Calculated properties

ordered Zr0.5Ti0.5C (No. 166), (10-14) facet by GGA-PBEsol -> vacuum work function 4.35 eV
olivine-type lithium tetraiodozincate by r²SCAN+rVV10 -> formation energy per atom -1.07 eV atom⁻¹
Ca8 F48 Pt7 V1 (No. 148) by r²SCAN0 -> theoretical E_gap 4.80 eV
Cu6 O8 Y1 (No. 225), (331) facet by r²SCAN -> surface energy γ 0.91 J m-2